BaIr₂O₆ (space group R3) | DFT (r2SCAN) | elastic shear modulus 45 GPa | elastic modulus 116 GPa
Ti₅In (space group Cmmm) | DFT (r2SCAN) | elastic shear modulus 51 GPa | elastic modulus 132 GPa
CuFe₂V₃O₁₂ (space group P1̄) | r2SCAN+U | elastic shear modulus 34 GPa | elastic modulus 88 GPa
Zr₂Co (space group I4/mcm) | DFT (PBEsol) | elastic shear modulus 25 GPa | elastic modulus 70 GPa
Dy₂Fe₁₄Al₃ (space group R3m) | DFT (r2SCAN) | elastic shear modulus 62 GPa | elastic modulus 158 GPa
Sc₂Zr₃N₄ (space group Immm) | DFT (r2SCAN) | elastic shear modulus 135 GPa | elastic modulus 332 GPa
Li₄Pr₃Ge₄ (space group Immm) | DFT (r2SCAN) | elastic shear modulus 47 GPa | elastic modulus 111 GPa
Pd₂Au₇ (space group P3̄1m) | DFT (r2SCAN) | elastic shear modulus 29 GPa | elastic modulus 82 GPa
TiAg3 (space group P4/nmm) | DFT (PBEsol) | elastic shear modulus 41 GPa | elastic modulus 112 GPa
ThBi (space group Fm3̄m) | r2SCAN+rVV10 | elastic shear modulus 30 GPa | elastic modulus 80 GPa
Yb₂Ti₂O₇ (space group Fd3̄m) | DFT (r2SCAN) | elastic shear modulus 110 GPa | elastic modulus 280 GPa
Cu₃In₂GaSe₆ (space group C2) | r2SCAN+rVV10 | elastic shear modulus 25 GPa | elastic modulus 68 GPa
Sc₄TiN₄ (space group R3̄m) | DFT (r2SCAN) | elastic shear modulus 86 GPa | elastic modulus 220 GPa
Nb₂Ni₃Ga (space group P6₃/mmc) | DFT (r2SCAN) | elastic shear modulus 94 GPa | elastic modulus 244 GPa
Tb₂Fe₃Al (space group R3̄m) | DFT (r2SCAN) | elastic shear modulus 53 GPa | elastic modulus 132 GPa
Cu₆VWSe₈ (space group F4̄3m) | r2SCAN+rVV10 | elastic shear modulus 18 GPa | elastic modulus 48 GPa